DFT-r2SCAN gives Ti11CrAl4 [Amm2] a magnetic moment of 0.0 μ_B/atom. DFT-r2SCAN gives Lu3Sc3V6Ge5Si [Imm2] a highest magnetic moment on any atom of 1.88 Bohr magnetons, a μ_0M_s of 0.00 T and a magnitude of the spin polarisation of the Fermi-level density of states of 0.00 %. DFT-r2SCAN gives TlYbZnCl7 [P-1] a V/N of 29 Å³ per atom. HSE06, with r2SCAN's spin-orbit correction gives Ba4P2S [I-42d] (light: lamp, lifetime: 1, gap: HSE06, bands: semilocal) a calculated energy gap of the cell's light-absorbing material of 1.89 eV. DFT-HSE06 predicts that Ca2RuSbO7 [Imma] has a magnetic moment of 0.0 μ_B/atom. r2SCAN+rVV10 predicts that a (10-11)-oriented PbBiTe3 surface [R-3] (remark: perhaps lowered by a distortion) has a surface formation energy of 0.2 J/m^2. DFT-r2SCAN gives Co4PtZn4 [I4/mmm] a volumetric mass density of 10.13 g/cc, an energy of cohesion of 3.49 eV/atom and an electronic density of states at the Fermi level N(E_F) of 0.414 per eV per atom. DFT-r2SCAN gives RbNbO3 [R3m] a volumetric mass density of 5.48 g/cc, a ΔE vs. competing phases of 28 meV atom⁻¹ and an energy of cohesion of 5.84 eV/atom. r2SCAN+U predicts that FeF4 [P21/c] has a volumetric mass density of 3.50 g/cc and a ΔE vs. competing phases of 29 meV atom⁻¹. DFT-r2SCAN gives Ni2Pd3 [I4/mmm] a K_0 of 188 GPa. r2SCAN+U gives SrCu2O3 [Cmmm] a resultant moment per magnetic site with spin orientations relaxed of 0.00 Bohr magnetons. r2SCAN+rVV10 gives Cu3VS3 [Cmm2] a volumetric mass density of 4.53 g/cc, a ΔE vs. competing phases of 111 meV atom⁻¹, an energy of cohesion of 4.35 eV/atom and an electronic density of states at the Fermi level N(E_F) of 0.11 per eV per atom. DFT-PBEsol predicts that YFe2B2 [I4/mmm] has a volumetric mass density of 6.23 g/cc, a ΔE vs. competing phases of 4 meV atom⁻¹ and an electronic density of states at the Fermi level N(E_F) of 0.59 per eV per atom. DFT-r2SCAN gives TiMnCo4Ge2 [Amm2] (NSP calculation) an E_form of 0.0 eV/atom. DFT-r2SCAN gives NdRu2O5 [Cmcm] (remark: 4f moments left out; the magnetic order is undecided) a magnetic moment of 0.4 μ_B/atom. DFT-r2SCAN predicts that Y2ScH6 [I4/mmm] has a shear modulus μ of 62 GPa and an elastic modulus (E) of 150 GPa. DFT-r2SCAN gives BaY2Mg2C3 [P4mm] a V/N of 24 Å³ per atom. DFT-r2SCAN gives a (1 0 2)-oriented LiCdCo2Mn4S8 surface [P-42m] a surface formation energy of 0.6 J/m^2. DFT-r2SCAN gives the (100) surface of SnTcO4 [I41md] a surface formation energy of 1.3 J/m^2. DFT-r2SCAN gives Th2HfO6 [P2/c] a magnetic moment of 0.0 μ_B/atom. r2SCAN+U gives SrFeSi2O6 [C2221] a highest magnetic moment on any atom of 3.35 Bohr magnetons, a μ_0M_s of 0.00 T and a magnetic energy difference ΔE = E_other − E_FM (lowest-energy other order) of -2 meV per magnetic atom. DFT-r2SCAN predicts that Ba2ScCrN4 [P-1] has a calculated minimum direct band gap of 0.30 eV. r2SCAN+rVV10 gives CuPCl [Cmcm] an E_form of -0.5 eV/atom. r2SCAN+rVV10 gives LiHgTl3Sb4 [P-43m] a V/N of 33 Å³ per atom.